Calculated properties

Compound  Method  Remark  log10 of an upper bound on the high-pressure rate constant in s⁻¹ at 200 °C  log10 of an upper bound on the high-pressure rate constant in s⁻¹ at 300 °C  log10 of an upper bound on the high-pressure rate constant in s⁻¹ at 400 °C
gas-phase reaction InH2(CF3) → InH(CF3) + H  a collision-limit estimate on CCSD(T)//PBE0-D3(BJ)  not checked against measurements  -16.5  -10.7  -6.7